Ta4Rh3Au (I4/mmm) | HSE06 | bulk modulus: 251 GPa
cubic CaAg$_2$La (Fm$\bar{3}$m, no. 225) | PBEsol | bulk modulus: 53 GPa
cubic PdAlSb (F$\bar{4}$3m, no. 216), on the lattice of NiAlSb | r2SCAN (remark: without LO-TO splitting) | highest optical phonon frequency at Γ: 276 1/cm
CaInLaGa (F-43m) | PET-OMat-S (machine-learned potential) | ΔE$_f$: -0.49 eV per atom
cubic Cu$_3$RhAl$_4$ (Im$\bar{3}$m, no. 229) | PBEsol (remark: doubtful: the cell and its end members may not have kept one structure) | formation energy referenced to the Pm$\bar{3}$m phases of RhAl and CuAl: -50.14 meV per atom
orthorhombic Ca$_4$Ag$_3$AuP$_4$ (Imm2, no. 44) | r²SCAN+SOC | ΔE$_f$: -0.89 eV per atom
tetragonal YAgZnAl$_2$ (I4mm, no. 107) | PET-MAD-S 1.6 (machine-learned potential) | bulk modulus: 84 GPa
CaAuGe (P63/mmc) | vdW-DF-cx (remark: doubtful: it includes the strain energy of another functional's geometry) | ΔE$_f$: -0.68 eV per atom